Computed values

We ran optB88-vdW//r2SCAN+rVV10 on a full inhibitor layer of benzenethiol (bound by PhSH → C6H5S* + ½ H2) on Mo(110) (clean surface) (1.54 nm² surface unit cell, packing density 2.0 molecules/nm²) (remark: r2SCAN+rVV10 missed its lab check on layers' densities and losses) and found that its mean reaction energy per molecule is -4.24 eV.

We ran RPBE//r2SCAN+rVV10 on a full inhibitor layer of phenol (bound by phenol → C6H5O* + ½ H2) on bare TiN(100) (1.78 nm² cell, 5.6 molecules per nm²) (remark: r2SCAN+rVV10 missed its lab check on layers' densities and losses; its electronic state is in doubt) and found that its mean reaction energy per molecule is 0.02 eV.

We ran rev-vdW-DF2//r2SCAN+rVV10 on a full inhibitor layer of butanethiol (bound by BuSH → C4H9S* + ½ H2) on O-precovered W(110) (θ = 0.5 ML, threefold hollows, 2×1 structure) (1.70 nm² surface unit cell, packing density 5.3 molecules/nm²) (remark: r2SCAN+rVV10 missed its lab check on layers' densities and losses) and found that its mean reaction energy per molecule is -1.69 eV.